Simulation summary

Cr2Sn2S5 (P-1) | r2SCAN+rVV10 | ρ 4.35 g/cm3 | energy above the lowest-energy combination of other phases 57 meV per atom | cohesion energy 4.08 eV atom⁻¹ | density of states at the Fermi energy 0.07 per eV per atom
tetragonal Sr2YSnN3 (#115) | r2SCAN | formation enthalpy -0.94 eV atom⁻¹
monoclinic AgFeF5(001) surface (#15) | r2SCAN+U | surface formation energy 0.41 J/m2
cubic CrTe2 (#205) | r2SCAN | ρ 6.69 g/cm3 | energy above the lowest-energy combination of other phases 69 meV per atom | cohesion energy 2.99 eV atom⁻¹ | density of states at the Fermi energy 0.57 per eV per atom